Crystal; Symmetry; Method; CBM effective mass [m_0]
Al₅GaPN₅; Cm; DFT-PBEsol; 0.36